DFT results

| Formula | Case | Method | Density of states within about 0.2 eV of the Fermi level [states/eV per atom] |
|---|---|---|---|
| (100) rutile-type IrO2 surface | thickness t = 4.5 Å | optB86b-vdW | 0.924 |